[harmonic transition-state theory on optB88-vdW//rev-vdW-DF2] reaction MoCpN(CO)* → MoCp(CO)* + N* on Mo(110) (remark: the same calculation in rev-vdW-DF2 missed its lab check on barriers; close to its periodic image, so may depend on the cell's size): log10(k_rev/s⁻¹) at 300 °C, per site at unit coverages = 10.8
[harmonic transition-state theory on rev-vdW-DF2] formation of Hhfac* and NH2* from hfac* and NH3* on Ru(0001), Hhfac: hexafluoroacetylacetone (enol), hfac: hexafluoroacetylacetonate (remark: this method missed its lab check on barriers): log10(k_rev/s⁻¹) at 300 °C, per site at unit coverages = 8.5